Calculated properties

- BaAg2SiSeS3 [No. 1]: r²SCAN heat capacity per unit mass at constant volume and 298 K 0.327 J/(g K)
- SrYAgTe2S [No. 63]: r²SCAN+rVV10 heat capacity per unit mass at constant volume and 298 K 0.253 J/(g K)
- BaNdCuO2(BO3) [No. 100]: r²SCAN heat capacity per unit mass at constant volume and 298 K 0.388 J/(g K)
- ν-dysprosium borate [No. 2]: r²SCAN heat capacity per unit mass at constant volume and 298 K 0.367 J/(g K)
- BaSr2CrO5 [No. 140]: r²SCAN+U heat capacity per unit mass at constant volume and 298 K 0.424 J/(g K)
- Ca2Ge3O8 [No. 12]: r²SCAN heat capacity per unit mass at constant volume and 298 K 0.554 J/(g K)
- Ag2Ga2GeO6 [No. 12]: r²SCAN heat capacity per unit mass at constant volume and 298 K 0.399 J/(g K)
- perovskite KZnF3 [Pm-3m]: r²SCAN heat capacity per unit mass at constant volume and 298 K 0.694 J/(g K)
- Zn3MnTe4 [No. 215]: r²SCAN+rVV10 heat capacity per unit mass at constant volume and 298 K 0.252 J/(g K)
- MgBeS2 [No. 122]: r²SCAN heat capacity per unit mass at constant volume and 298 K 0.829 J/(g K)
- calcium molybdate [No. 141]: r²SCAN heat capacity per unit mass at constant volume and 298 K 0.567 J/(g K)
- Cu2BeSnTe4 [No. 82]: r²SCAN+rVV10 heat capacity per unit mass at constant volume and 298 K 0.244 J/(g K)